- NaAg2ICl8 (space group #10): r2SCAN+rVV10 Ag 4d electron count per atom (filled states) 9.5, centre of gravity of the occupied Ag 4d states with respect to the top of the valence band -3.17 eV, I 5p electron count per atom (filled states) 3.9, Cl 3p electron count per atom (filled states) 5.4, centre of gravity of the occupied Cl 3p states with respect to the top of the valence band -2.34 eV
- Zr3Ir (space group Cmcm): r2SCAN ΔH_f -0.5 eV/atom
- caledonite Pb5Cu2(CO3)(SO4)3(OH)6: r2SCAN+rVV10 abs(m_spin) on Cu (SOC) 0.69 μ_B
- Rb3TlAu6Se5 (space group #157): r2SCAN+rVV10 atomic volume 30 A^3/atom
- MnPt3Al2 (space group #74): r2SCAN ω_p 3.89 eV, r.m.s. Fermi speed 5.38 ×10⁵ m/s, ρ_0 × λ 19.4 ×10⁻¹⁶ Ω m², smallest intraband plasma frequency 3.09 eV, maximum plasma frequency 4.38 eV, ρλ product along the best axis 15.8 ×10⁻¹⁶ Ω m²
- BaIrCuGa (space group R3m): r2SCAN 5d-projected local density of states at the Fermi level per eV per barium atom 0.40, 5d-projected local density of states at the Fermi level per eV per iridium atom 0.65, 3d-projected local density of states at the Fermi level per eV per copper atom 0.14, 4s-projected local density of states at the Fermi level per eV per gallium atom 0.053, 4p-projected local density of states at the Fermi level per eV per gallium atom 0.56
- Ac2SiI2 (space group R-3m): r2SCAN+rVV10 electron effective mass in the ab plane 0.31 mₑ
- FeRuIr2 (space group Pmmm): r2SCAN maximum spin moment within an atomic sphere 3.08 μ_B
- Hf3Mn2Pd (space group #123): r2SCAN shear modulus μ 77.3 GPa, modulus of elasticity 202 GPa, Poisson's ratio 0.30, mass density 12.7 g/cm3, inverse volume compressibility 171 GPa, universal elastic anisotropy index 0.41
- Pd2VSe6 (space group #12): r2SCAN+rVV10 4d-projected local density of states at the Fermi level per eV per palladium atom 0.10, 3d-projected local density of states at the Fermi level per eV per vanadium atom 1.26, 4p-projected local density of states at the Fermi level per eV per selenium atom 0.30
- Hf2N2S (space group #164): r2SCAN density-of-states mass of conduction electrons 0.74 mₑ, conduction-band effective DOS at 300 K 1.6e+19 per cm³, splitting between the lowest and second-lowest conduction bands 2.06 eV, effective mass (holes) 0.48 mₑ, density of states effective mass of holes 0.47 mₑ, effective density of states at the valence band edge at 300 K 8.1e+18 per cm³
- Sc6NiBi2 (space group #189): r2SCAN 400–700 nm absorption cross section per volume of a sphere in water in the small-particle limit 15 μm²/μm³, 700–1350 nm absorption cross section per volume of a sphere in water in the small-particle limit 6.4 μm²/μm³
- Ti2Ta3Si4 (space group P21/c): r2SCAN Si–Si nearest-neighbor distance 2.39 Å, shortest Ta–Si bond length 2.51 Å, shortest Ti–Si bond length 2.64 Å
- Nb2Pd (space group Fmmm): r2SCAN magnitude of e²qQ/h at the Pd site 46.6 MHz, maximum palladium nuclear quadrupole resonance (NQR) frequency 14.0 MHz
- Ca2Ir2Ge2B (space group #12): r2SCAN real part of the relative permittivity at 633 nm 5.4, imaginary part of the dielectric constant at a wavelength of 633 nm 11
- MoP2 (space group #12): r2SCAN P–P nearest-neighbor distance 2.20 Å, shortest Mo–P bond length 2.47 Å
- BaPdPtGa2 (space group #119): r2SCAN atomic volume 22 A^3/atom
- ordered Hf0.5Zr0.5NiPdIn (space group #115): r2SCAN Fermi-level density of states 0.67 per eV per atom
- RbEu(SeO4)2 (space group #12): r2SCAN Rb 4p electron count per atom (filled states) 6.0, centre of gravity of the occupied Rb 4p states with respect to the top of the valence band -7.97 eV, Eu 5d electron count per atom (filled states) 1.1, centre of gravity of the occupied Eu 5d states with respect to the top of the valence band -3.30 eV, Eu 4f electron count per atom (filled states) 6.2, centre of gravity of the occupied Eu 4f states with respect to the top of the valence band -0.79 eV
- Y6Si2C (space group #14): r2SCAN calculated band gap 0.0 eV
- GdYS2F2 (space group #99): r2SCAN S 3p electron count per atom (filled states) 4.7, centre of gravity of the occupied S 3p states with respect to the top of the valence band -1.76 eV, F 2p electron count per atom (filled states) 5.6, centre of gravity of the occupied F 2p states with respect to the top of the valence band -5.74 eV
- Ba12Sr6Ca (space group R-3): r2SCAN 5d-projected local density of states at the Fermi level per eV per barium atom 1.02, 4d-projected local density of states at the Fermi level per eV per strontium atom 0.68, 3d-projected local density of states at the Fermi level per eV per calcium atom 0.60
- MgCrV(PO4)2F2 (space group #1): r2SCAN+U magnitude of e²qQ/h at the Cr site 11.9 MHz, maximum chromium nuclear quadrupole resonance (NQR) frequency 5.99 MHz, principal component of the electric field gradient at the vanadium site -6.46 ×10²¹ V/m², η_Q(V) 0.74, magnitude of e²qQ/h at the V site 8.13 MHz, maximum vanadium nuclear quadrupole resonance (NQR) frequency 1.64 MHz
- Mn2Pt5Zn (space group Pbam): r2SCAN total DOS at the Fermi energy calculated with SOC 0.39 per eV per atom, atomization energy per atom with SOC 4.78 eV/atom